Simulation summary

| formula | case | method | remark | result |
|---|---|---|---|---|
| amorphous phase of In-Ga-Zn-O with 3:1:1 cation stoichiometry | O atom (bonded to 1 In and 2 Ga; to 2 In and 2 Ga without the defect; 3.63 Å from the defect) at an O vacancy (charge 0; the missing O was bonded to 4 In; nearest metals In at 1.8 Å, In at 1.9 Å, In at 2.3 Å, In at 2.8 Å and Zn at 3.8 Å) | LAK on r2SCAN geometries | such values missed their lab check; a learned potential made the glass; the structure isn't a minimum in HSE06; includes a lasting rearrangement of the glass; the sign means little, as η is near 1 | C_Q(¹⁷O) -3.54 MHz |
| non-crystalline In-Zn oxide of metal composition In:Zn = 1:1 | O atom (bonded to 2 In and 2 Zn at 1.93 to 2.26 Å), quenched, defect-free, sample ID 6 | r2SCAN with semicore states | such values missed their lab check; a learned potential made the glass | C_Q(¹⁷O) 2.55 MHz |
| non-crystalline In-Zn oxide of metal composition In:Zn = 5:1 | O atom (bonded to 2 In and 1 Zn; 3.86 Å from the defect) at an O vacancy (charge +2; the missing O was bonded to 3 In; nearest metals In at 1.9 Å, In at 2.0 Å, In at 2.2 Å, In at 3.7 Å and In at 3.9 Å) | DFT (r2SCAN) | such values missed their lab check; a learned potential made the glass | C_Q(¹⁷O) 4.66 MHz; ηQ 0.26 |
| amorphous phase of In-Ga-Zn-O with 3:2:1 cation stoichiometry | O atom (bonded to 2 In and 2 Zn; 3.80 Å from the defect) at an O vacancy (charge 0; the missing O was bonded to 1 In, 1 Ga and 1 Zn; nearest metals In at 1.8 Å, Ga at 2.5 Å, Zn at 2.6 Å, Zn at 2.7 Å and In at 3.3 Å) | LAK on r2SCAN geometries | such values missed their lab check; a learned potential made the glass; it may ionize in a larger cell | C_Q(¹⁷O) -2.87 MHz |
| amorphous Ga-Zn oxide (Ga:Zn = 2:1) | O atom (bonded to 3 Ga; 3.87 Å from the defect) at interstitial H (charge +1; as a hydroxyl; nearest metals Ga at 2.4 Å, Zn at 2.5 Å, Zn at 2.6 Å, Ga at 2.8 Å and Ga at 3.1 Å) | LAK on r2SCAN geometries | such values missed their lab check; a learned potential made the glass | C_Q(¹⁷O) 5.90 MHz |
| amorphous phase of In-Ga-Zn-O with 10:1:1 cation stoichiometry | O atom (bonded to 4 In; 2.87 Å from the defect) at an O vacancy with one H 2.5 Å away (charge -1; as H on metal; the missing O was bonded to 2 In and 1 Ga; the metals nearest to the vacant site are In at 1.4 Å, Ga at 1.6 Å, In at 2.2 Å, In at 3.2 Å and In at 3.5 Å) | LAK on r2SCAN geometries | such values missed their lab check; a learned potential made the glass; metals trap two of the electrons, and in HSE06 such forms are almost never as stable as charge +1 | C_Q(¹⁷O) 2.60 MHz |
| amorphous In-Ga oxide (In:Ga = 1:5) | O atom (bonded to 3 Ga at 1.88 to 1.92 Å), defect-free, quenched sample 7 | LAK on r2SCAN geometries | such values missed their lab check; a learned potential made the glass | C_Q(¹⁷O) 3.19 MHz |
| amorphous phase of In-Ga-Zn-O with 4:1:1 cation stoichiometry | O atom (bonded to 1 In and 2 Zn; 3.71 Å from the defect) at an O vacancy (charge 0; the missing O was bonded to 3 In and 1 Zn; nearest metals In at 1.9 Å, In at 2.2 Å, Zn at 2.5 Å, In at 2.6 Å and Ga at 3.2 Å) | DFT (r2SCAN) | such values missed their lab check; a learned potential made the glass | C_Q(¹⁷O) 4.59 MHz; ηQ 0.26 |
| non-crystalline In-Ga oxide of metal composition In:Ga = 2:1 | O atom (bonded to 2 In and 1 Ga; 2.53 Å from the defect) at interstitial H (charge -1; as a hydroxyl; nearest metals Ga at 2.4 Å, In at 2.7 Å, In at 2.8 Å, Ga at 2.8 Å and In at 3.0 Å) | HSE06 on r2SCAN geometries | such values missed their lab check; a learned potential made the glass; it may ionize in a larger cell; metals trap two of the electrons, and in HSE06 such forms are almost never as stable as charge +1 | C_Q(¹⁷O) 6.17 MHz |
| non-crystalline In-Ga oxide of metal composition In:Ga = 1:2 | O atom (bonded to 1 In and 2 Ga; 2.23 Å from the defect) at interstitial H (charge +1; as a hydroxyl; nearest metals Ga at 2.5 Å, In at 2.9 Å, In at 2.9 Å, Ga at 3.0 Å and Ga at 3.2 Å) | LAK on r2SCAN geometries | such values missed their lab check; a learned potential made the glass; the structure isn't a minimum in HSE06 | C_Q(¹⁷O) 4.77 MHz |
| Ga₂O₃ in the amorphous phase | O atom (bonded to 3 Ga; 1.85 Å from the defect) at an O vacancy (charge +2; the missing O was bonded to 3 Ga; nearest metals Ga at 1.6 Å, Ga at 2.5 Å, Ga at 2.7 Å, Ga at 3.2 Å and Ga at 3.3 Å) | HSE06 on r2SCAN geometries | such values missed their lab check; a learned potential made the glass | C_Q(¹⁷O) 7.89 MHz |
| amorphous phase of In-Ga-Zn-O with 1:4:1 cation stoichiometry | O atom (of a hydroxyl; neighbours Ga at 2.06 Å (which has 5 O), In at 2.12 Å (5 O); H at 0.993 Å; 0.99 Å from the defect) at interstitial H (charge -1; as a hydroxyl; nearest metals Ga at 2.4 Å, In at 2.4 Å, Ga at 2.5 Å, Zn at 2.6 Å and Ga at 2.7 Å) | HSE06 on r2SCAN geometries | such values missed their lab check; a learned potential made the glass; metals trap two of the electrons, and in HSE06 such forms are almost never as stable as charge +1 | C_Q(¹⁷O) -5.00 MHz; ηQ 0.89 |
| non-crystalline Ga-Zn oxide of metal composition Ga:Zn = 1:5 | O atom (bonded to 1 Ga and 3 Zn at 1.82 to 2.10 Å), quenched, defect-free, sample ID 5 | LAK on r2SCAN geometries | such values missed their lab check; a learned potential made the glass | C_Q(¹⁷O) 3.46 MHz |
| amorphous phase of In-Ga-Zn-O with 2:3:1 cation stoichiometry | O atom (bonded to 3 In and 1 Ga; to 2 In and 2 Ga without the defect; 2.39 Å from the defect) at an O vacancy with one H 2.9 Å away (charge -1; as H on metal; the missing O was bonded to 2 In and 2 Ga; the metals nearest to the vacant site are Zn at 0.9 Å, In at 2.2 Å, In at 2.4 Å, Ga at 2.6 Å and Zn at 3.4 Å) | HSE06 on r2SCAN geometries | such values missed their lab check; a learned potential made the glass; metals trap two of the electrons, and in HSE06 such forms are almost never as stable as charge +1 | C_Q(¹⁷O) -1.94 MHz |
| amorphous phase of In-Ga-Zn-O with 2:1:2 cation stoichiometry | O atom (bonded to 1 In and 3 Zn at 1.94 to 2.14 Å), quenched, defect-free, sample ID 7 | LAK on r2SCAN geometries | such values missed their lab check; a learned potential made the glass | C_Q(¹⁷O) -3.07 MHz |
| amorphous phase of In-Ga-Zn-O with 5:1:6 cation stoichiometry | O atom (bonded to 1 In and 3 Zn; 3.03 Å from the defect) at an O vacancy holding two H (charge 0; as two H on metals; the missing O was bonded to 4 Zn; nearest metals Zn at 1.9 Å, Zn at 1.9 Å, Zn at 1.9 Å, Zn at 2.2 Å and Ga at 3.5 Å) | DFT (r2SCAN) | such values missed their lab check; a learned potential made the glass | C_Q(¹⁷O) 1.71 MHz; ηQ 0.37 |